Computed values

Crystal & Space group & Case & Functional & Remark & Result \\
\hline
second intermediate in the aqueous cleavage of the Si-O bond of Si(OH)3-OSn(OH)3 (a cluster model of a silicate of Sn) by HF & - & 3 further explicit waters, etchant at 1 mol/L, associative path; at this point: adduct & ωB97M-V/SMD//B3LYP-D4 & - & Si–O(leaving group) Wiberg bond index 0.46; intrinsic atomic orbital (IAO) charge on the Si center 1.93 e; IAO partial charge of the leaving oxygen atom -0.85 e; Wiberg index of the Si–F bond just formed 0.51 \\
indium zinc oxide (amorphous, 1 In per 2 Zn) & - & In atom (bonded to 6 O; 3.91 Å from the defect) at an O vacancy holding one H (charge +1; as H on metal; the missing O was bonded to 5 Zn; nearest metals Zn at 1.9 Å, Zn at 2.0 Å, Zn at 2.1 Å, Zn at 2.4 Å and Zn at 2.5 Å) & HSE06 on r²SCAN geometries & such values missed their lab check, which had only other elements; a learned potential made the glass; the sign means little, as η is near 1 & quadrupole coupling constant C_Q of ¹¹⁵In -142 MHz \\
MoS₂ (2H polytype, P63/mmc) containing 5.8×10²⁰ Nb atoms per cm³ on 3.12% of its Mo lattice sites & - & bulk layered crystal, periodic array of neutral dopants, at the undoped r2SCAN+rVV10 lattice, no spin-orbit coupling & r²SCAN on r²SCAN+rVV10 geometries & not checked against measurements & number of free holes per dopant atom 1 \\
α-Al2O3 & R-3c & C on O's site next to Ga on Al's site, charge 0, C1 symmetry, local vibrational mode: the only one & RPBE at r²SCAN's lattice & its lab check passed, but had no case like this; may lie within the host's longitudinal optical band & harmonic wavenumber 909 cm⁻¹ \\
amorphous In-Ga-Zn oxide (In:Ga:Zn = 3:1:1) & - & In atom (bonded to 5 O and 1 H; to 5 O without the defect; 2.03 Å from the defect) at interstitial H (charge -1; as H on metal; nearest metals In at 1.8 Å, In at 2.0 Å, Ga at 3.2 Å, Zn at 3.3 Å and Ga at 3.5 Å) & LAK on r²SCAN geometries & such values missed their lab check, which had only other elements; a learned potential made the glass; usually not the lowest form at this charge & quadrupole coupling constant C_Q of ¹¹⁵In -107 MHz \\
c-silicon & - & substitutional Au complexed with substitutional Ge, net spin 3 μB at charge 0 and 2 μB at charge -1, in a metastable form at charge -1 & HSE06 & the spin is unsure; the pair isn't bound at some charges; such values missed their lab check & FWHM at 0 K of the luminescence from electron capture by a centre of charge 0 0.10 eV; luminescence band width at 0 K for capture of a hole by the defect with charge -1 0.11 eV \\
Hf₂Si₂O₅N₂ in non-crystalline form & - & reaction Si-N + H2 → Si-H + H-N of one molecule with one Si-N bond, lowest found in a search over such bonds & PBE0-D3(BJ) on r²SCAN+rVV10 geometries & barely checked against measurements; a learned potential made the glass; probably about 0.2 eV too low, to judge by coupled cluster on molecules; the search is unsure in glasses with a metal; the attacked bond doesn't fully break; a higher saddle may lie on the way & transition-state energy relative to the gas-phase molecule and pristine glass 1.24 eV \\
amorphous La2Hf2O7 & - & reaction La-O + NH3 → La-NH2 + H-O of one molecule with one La-O bond, at one 2.41 Å bond picked for a low transition state and for a low product, with the attacked La bonded to 6 O, and the leaving O to 1 Hf and 2 La at angles of 86° and 117° to the bond, at the transition state & r²SCAN+rVV10 & a learned potential made the glass; other bonds change too & Bader charge on the attacked La atom 2.14 e; Bader charge on the leaving O atom -1.34 e; net atomic charge of the molecule's N from Bader analysis -1.48 e; QTAIM charge of the transferred H atom 0.55 e \\
HfZrO₄ (HZO) & Pc & Mg atom occupying a Hf lattice site complexed with H in an interstitial position, net spin 0 μB at charge +1 and 1 μB at charge 0 & HSE06 & one charge is never the lowest (negative U); one vibration describes it poorly; the host also self-traps holes; such barriers missed their lab check, and real ones can be far lower & classical hole-capture energy barrier from the crossing of the configuration-coordinate curves, initial charge 0 0.47 eV \\
a-InGaZnO₄ (cooling rate 270 K/ps) & - & In atom (neighbours O at 2.07, 2.12, 2.17, 2.18 and 2.20 Å; nearest metal In at 3.29 Å; 6.44 Å from the defect) at an O vacancy holding one H (charge 0; as H on metal; the missing O was bonded to 2 In and 1 Zn; nearest metals In at 2.0 Å, Zn at 2.1 Å, In at 2.6 Å, Ga at 3.2 Å and Ga at 3.3 Å) & r2SCAN & a learned potential made the glass; it may ionize in a larger cell; this form is never the stable one in HSE06 & atomic s spin population ρ_s in the PAW sphere 0.009 electrons; p-orbital spin population in the atom's PAW sphere 0.002 electrons; d spin density integrated over the atom's PAW sphere 0.000 electrons \\
reaction Al(N(CH3)2)I* → Al(N(CH3)2)* + I* on Al/Cu-terminated η2-CuAl(001) (axes b < c < a) & - & - & optB88-vdW//rev-vdW-DF2 & this method puts whole depositions too far uphill & energy of reaction with all species adsorbed separately 0.11 eV \\
pristine β-Ga₂O₃(010) & - & Ga atom (in C2H6Ga; bonded to 2 C, and to 2 O of the surface) of reacted GaMe3 (split into C2H6Ga (on O) and CH3 (on Ga)), coverage 0.73 per nm² & PBEsol ΔSCF on r²SCAN+rVV10 geometries & its lab check passed, but had no case like this; the surface is metastable, as it has a lower form; its calibration, in a metal, may not carry over; other products may be lower & Ga 2p3/2 core-level binding energy (CLBE, from the surface's pre-adsorption vacuum level, aligned to one measured peak) 1122.77 eV \\
indium gallium oxide (amorphous, 1 In per 2 Ga) & - & O atom (bonded to 2 In and 1 Ga; 3.10 Å from the defect) at an O vacancy with one H 3.4 Å away (charge +1; as H on metal; the missing O was bonded to 1 In and 3 Ga; the metals nearest to the vacant site are Ga at 1.8 Å, Ga at 2.0 Å, Ga at 2.2 Å, In at 2.7 Å and Ga at 3.3 Å) & r2SCAN & such values missed their lab check; a learned potential made the glass & ¹⁷O C_Q 3.71 MHz; asymmetry parameter of the nuclear quadrupole interaction 0.47 \\
gallium zinc oxide (amorphous, 1 Ga per 5 Zn) & - & Ga atom (bonded to 4 O; 3.72 Å from the defect) at an O vacancy holding one H (charge +1; as H on metal; the missing O was bonded to 4 Zn; nearest metals Zn at 1.6 Å, Zn at 2.0 Å, Zn at 2.1 Å, Zn at 2.9 Å and Zn at 3.5 Å) & r2SCAN & not checked against measurements; a learned potential made the glass; without the cell's charged background, about 0.2 eV higher per unit of positive charge; with the core hole its sign may differ & Ga 1s XPS binding energy shift (initial-state approximation) referenced to the mean of all Ga sites in the defect-free film -0.04 eV; initial-state chemical shift of the Ga 1s XPS binding energy from the same atom's defect-free value 0.08 eV \\
GaP(001)-2×2:H & - & neutral Cd atom on Ga's site, one H on each dimer, 1.18 nm² cell & r²SCAN+rVV10 & - & average Cd–host bond length for Cd in the second atomic layer 2.58 Å; d̄_Cd-host, fourth atomic layer 2.54 Å; mean Cd-host bond distance (Cd in the 6th atomic layer) 2.50 Å; mean length of the Cd atom's bonds to the host (in the eighth atomic layer) 2.50 Å; mean length of the Cd atom's bonds to the host (in the tenth atomic layer) 2.49 Å \\
hydroxylated α-cristobalite SiO₂(101) with 4.9 single silanols per nm² & - & reaction O-Co(iPr-amd)* + H2O → O-Co(OH)* + HiPr-amd (co-reactant's ligand exchange; following O-H* + Co(iPr-amd)2 → O-Co(iPr-amd)* + HiPr-amd; the grafted Co is bonded to one O and one OH of the surface; iPr-amd = N,N'-diisopropylacetamidinato), 1.63 nm² cell & r²SCAN+rVV10 & the reference surface isn't in its lowest form; the reference surface relaxed to a lower form & Co–O distance for the bond formed in the reaction, in the product 1.76 Å \\